First-principles data

HSE06 on r2SCAN geometries predicts that an In atom (bonded to 5 O; 3.34 Å from the defect) at an O vacancy with one H 3.1 Å away (charge -1; as H on metal; the missing O was bonded to 4 In; the metals nearest to the vacant site are In at 1.7 Å, In at 1.9 Å, In at 2.2 Å, In at 3.1 Å and In at 3.7 Å) in amorphous indium gallium zinc oxide with an atomic ratio of In:Ga:Zn = 10:1:1 (remark: such values missed their lab check, which had only other elements; a learned potential made the glass; it may ionize in a larger cell; metals trap two of the electrons, and in HSE06 such forms are almost never as stable as charge +1) has a ¹¹⁵In nuclear quadrupole coupling constant (C_Q) of -226 MHz. LAK on r2SCAN geometries gives an In atom (bonded to 6 O; 3.64 Å from the defect) at an O vacancy with one H 3.9 Å away (charge -1; as H on metal; the missing O was bonded to 1 In, 2 Ga and 1 Zn; the metals nearest to the vacant site are Zn at 1.5 Å, Ga at 1.8 Å, Ga at 2.1 Å, Zn at 2.6 Å and In at 3.6 Å) in amorphous In-Ga-Zn oxide (In:Ga:Zn = 2:3:1) (remark: such values missed their lab check, which had only other elements; a learned potential made the glass; metals trap two of the electrons, and in HSE06 such forms are almost never as stable as charge +1) a ¹¹⁵In nuclear quadrupole coupling constant (C_Q) of -162 MHz. HSE06 on r2SCAN geometries predicts that an In atom (with a share of the trapped electrons; neighbours O at 2.09, 2.23, 2.23 and 2.42 Å; nearest metal Zn at 2.74 Å; 4.04 Å from the defect) at interstitial H (charge -1; as a hydroxyl; nearest metals Zn at 2.2 Å, In at 2.4 Å, Zn at 2.4 Å, Zn at 2.7 Å and Zn at 3.0 Å) in amorphous In-Ga-Zn oxide (In:Ga:Zn = 1:1:2) (remark: such values missed their lab check, which had only other elements; a learned potential made the glass; it may ionize in a larger cell; metals trap two of the electrons, and in HSE06 such forms are almost never as stable as charge +1) has a ¹¹⁵In nuclear quadrupole coupling constant (C_Q) of -194 MHz and an EFG asymmetry parameter η of 0.44. HSE06 on r2SCAN geometries predicts that an In atom (bonded to 6 O; 3.36 Å from the defect) at an O vacancy (charge +2; the missing O was bonded to 2 In and 1 Ga; nearest metals Ga at 2.6 Å, In at 2.6 Å, In at 2.8 Å, In at 3.2 Å and In at 3.4 Å) in In-Ga-O in the amorphous phase (In:Ga at. ratio 2:1) (remark: such values missed their lab check, which had only other elements; a learned potential made the glass; includes a lasting rearrangement of the glass) has a ¹¹⁵In nuclear quadrupole coupling constant (C_Q) of -271 MHz. DFT (r2SCAN) gives an In atom (bonded to 4 O at 2.02 to 2.06 Å) in amorphous indium gallium zinc oxide with an atomic ratio of In:Ga:Zn = 1:2:1 (defect-free quenched configuration #6) (remark: such values missed their lab check, which had only other elements; a learned potential made the glass) a ¹¹⁵In nuclear quadrupole coupling constant (C_Q) of -180 MHz and an EFG asymmetry parameter η of 0.45. LAK on r2SCAN geometries predicts that an In atom (bonded to 5 O; 3.77 Å from the defect) at an O vacancy with one H 2.9 Å away (charge -1; as H on metal; the missing O was bonded to 3 In and 1 Zn; the metals nearest to the vacant site are In at 1.9 Å, In at 2.1 Å, Zn at 2.2 Å, In at 2.2 Å and In at 3.6 Å) in amorphous indium gallium zinc oxide with an atomic ratio of In:Ga:Zn = 4:1:1 (remark: such values missed their lab check, which had only other elements; a learned potential made the glass; it may ionize in a larger cell; metals trap two of the electrons, and in HSE06 such forms are almost never as stable as charge +1; the sign means little, as η is near 1) has a ¹¹⁵In nuclear quadrupole coupling constant (C_Q) of -184 MHz. HSE06 on r2SCAN geometries predicts that an In atom (with a share of the trapped electrons; neighbours O at 2.12, 2.26, 2.41, 2.46 and 2.53 Å; nearest metal Ga at 3.24 Å; 1.85 Å from the defect) at an O vacancy (charge 0; the missing O was bonded to 2 In and 1 Ga; nearest metals In at 1.9 Å, In at 2.1 Å, Ga at 2.1 Å, In at 3.4 Å and In at 3.5 Å) in In-Ga-O in the amorphous phase (In:Ga at. ratio 3:1) (remark: such values missed their lab check, which had only other elements; a learned potential made the glass; it may ionize in a larger cell) has a ¹¹⁵In nuclear quadrupole coupling constant (C_Q) of -120 MHz and an EFG asymmetry parameter η of 0.74. DFT (r2SCAN) predicts that an In atom (bonded to 6 O; 3.92 Å from the defect) at an O vacancy with one H 2.4 Å away (charge -1; as H on metal; the missing O was bonded to 2 In, 1 Ga and 1 Zn; the metals nearest to the vacant site are In at 1.5 Å, In at 1.8 Å, Zn at 2.6 Å, Ga at 2.9 Å and Zn at 3.7 Å) in amorphous In-Ga-Zn oxide (In:Ga:Zn = 5:1:3) (remark: such values missed their lab check, which had only other elements; a learned potential made the glass; it may ionize in a larger cell; metals trap two of the electrons, and in HSE06 such forms are almost never as stable as charge +1) has a ¹¹⁵In nuclear quadrupole coupling constant (C_Q) of 115 MHz and an EFG asymmetry parameter η of 0.69. DFT (r2SCAN) gives an In atom (bonded to 5 O; 3.27 Å from the defect) at interstitial H (charge -1; as H on metal; nearest metals Ga at 1.7 Å, Ga at 2.0 Å, In at 3.1 Å, In at 3.1 Å and In at 3.3 Å) in amorphous In-Ga oxide (In:Ga = 1:1) (remark: such values missed their lab check, which had only other elements; a learned potential made the glass; usually not the lowest form at this charge) a ¹¹⁵In nuclear quadrupole coupling constant (C_Q) of 128 MHz and an EFG asymmetry parameter η of 0.34. LAK on r2SCAN geometries gives an In atom (bonded to 5 O; to 6 O without the defect; 2.81 Å from the defect) at an O vacancy (charge +2; the missing O was bonded to 2 In and 2 Zn; nearest metals In at 2.4 Å, Zn at 2.5 Å, Zn at 2.7 Å, In at 2.8 Å and Zn at 2.9 Å) in amorphous In-Zn oxide (In:Zn = 1:2) (remark: such values missed their lab check, which had only other elements; a learned potential made the glass; includes a lasting rearrangement of the glass) a ¹¹⁵In nuclear quadrupole coupling constant (C_Q) of 194 MHz. DFT (r2SCAN) gives an In atom (with a share of the trapped electrons; neighbours O at 2.12, 2.22 and 2.29 Å; nearest metal Ga at 2.73 Å; 1.62 Å from the defect) at an O vacancy holding one H (charge -1; as H on metal; the missing O was bonded to 2 In and 1 Ga; nearest metals Ga at 1.6 Å, In at 1.6 Å, In at 2.8 Å, Ga at 3.2 Å and Zn at 3.5 Å) in amorphous indium gallium zinc oxide with an atomic ratio of In:Ga:Zn = 2:1:2 (remark: such values missed their lab check, which had only other elements; a learned potential made the glass; it may ionize in a larger cell; metals trap two of the electrons, and in HSE06 such forms are almost never as stable as charge +1) a ¹¹⁵In nuclear quadrupole coupling constant (C_Q) of -394 MHz and an EFG asymmetry parameter η of 0.24. LAK on r2SCAN geometries gives an In atom (bonded to 5 O and 1 H; to 6 O without the defect; 2.23 Å from the defect) at an O vacancy holding one H (charge +1; as H on metal; the missing O was bonded to 3 In and 1 Ga; nearest metals In at 2.1 Å, In at 2.3 Å, In at 2.3 Å, Ga at 2.4 Å and Ga at 3.7 Å) in amorphous indium gallium zinc oxide with an atomic ratio of In:Ga:Zn = 3:2:1 (remark: such values missed their lab check, which had only other elements; a learned potential made the glass; the sign means little, as η is near 1) a ¹¹⁵In nuclear quadrupole coupling constant (C_Q) of 284 MHz. DFT (r2SCAN) predicts that an In atom (bonded to 5 O; 2.00 Å from the defect) at an O vacancy (charge 0; the missing O was bonded to 3 In; nearest metals In at 1.6 Å, In at 1.7 Å, In at 2.0 Å and In at 3.8 Å) in amorphous In-Zn oxide (In:Zn = 5:1) (remark: such values missed their lab check, which had only other elements; a learned potential made the glass) has a ¹¹⁵In nuclear quadrupole coupling constant (C_Q) of -113 MHz and an EFG asymmetry parameter η of 0.70. DFT (r2SCAN) predicts that an In atom (bonded to 6 O at 2.10 to 2.22 Å) in glassy In₂O₃ (defect-free quenched configuration #7) (remark: such values missed their lab check, which had only other elements; a learned potential made the glass) has a ¹¹⁵In nuclear quadrupole coupling constant (C_Q) of 135 MHz and an EFG asymmetry parameter η of 0.27. LAK on r2SCAN geometries gives an In atom (bonded to 5 O; 3.42 Å from the defect) at an O vacancy (charge +2; the missing O was bonded to 3 Ga; nearest metals Ga at 2.2 Å, Ga at 2.3 Å, Ga at 2.3 Å, Ga at 3.4 Å and In at 3.4 Å) in In-Ga-O in the amorphous phase (In:Ga at. ratio 1:5) (remark: such values missed their lab check, which had only other elements; a learned potential made the glass; the sign means little, as η is near 1) a ¹¹⁵In nuclear quadrupole coupling constant (C_Q) of 244 MHz. HSE06 on r2SCAN geometries predicts that an In atom (bonded to 6 O at 2.16 to 2.33 Å) in amorphous In-Zn oxide (In:Zn = 2:1) (defect-free, quenched sample 4) (remark: such values missed their lab check, which had only other elements; a learned potential made the glass) has a ¹¹⁵In nuclear quadrupole coupling constant (C_Q) of -74 MHz.